DFT results

| crystal | symmetry | case | theory | N(E) within ~0.4 eV of E_F [states/eV per atom] |
|---|---|---|---|---|
| BaSrPt | P3m1 | - | PBEsol | 0.476 |
| Rh4Zn2SnSi | P4/mmm | Bi substituting for Sn, 1 in 4 | r²SCAN+D3(BJ) | 0.307 |